DFT results

PBE gives hexagonal Ba₂Be₃O₄Te (space group P6₃/mmc) a ρ of 4.04 g/cm^3, a decomposition energy ΔEd (compound minus competing phases) of 77 meV/atom and a cohesion energy of 5.44 eV per atom.
r2SCAN gives orthorhombic Gd₂OSe₂ (space group Pnma) a ρ of 7.14 g/cm^3, a decomposition energy ΔEd (compound minus competing phases) of 0 meV/atom and a cohesion energy of 5.93 eV per atom.
r2SCAN predicts that orthorhombic YFeSi₂ (space group Cmcm) (spin-paired calculation) has a ρ of 5.13 g/cm^3, a cohesion energy of 5.11 eV per atom and a DOS(EF) of 0.56 per eV per atom.
r2SCAN gives hexagonal Tm₄SiN₃ (space group P6₃/mmc) a ρ of 9.87 g/cm^3 and a DOS(EF) of 0.128 per eV per atom.
PBE predicts that monoclinic La₂CoScO₆ (space group P2₁/c) has a ρ of 6.48 g/cm^3, a decomposition energy ΔEd (compound minus competing phases) of 6 meV/atom and a cohesion energy of 6.50 eV per atom.
r2SCAN predicts that trigonal YAl₄C₄ (space group P3̄m1) has a ρ of 3.63 g/cm^3, a decomposition energy ΔEd (compound minus competing phases) of 117 meV/atom, a cohesion energy of 5.70 eV per atom and a DOS(EF) of 0.42 per eV per atom.
r2SCAN predicts that monoclinic SrTa₂V₂O₁₁ (space group Cm) has a ρ of 5.09 g/cm^3, a decomposition energy ΔEd (compound minus competing phases) of -4 meV/atom and a cohesion energy of 6.61 eV per atom.
r2SCAN+U predicts that rhombohedral Rb₂Sn₂O₃ (space group R3̄m) has a ρ of 4.65 g/cm^3 and a decomposition energy ΔEd (compound minus competing phases) of -65 meV/atom.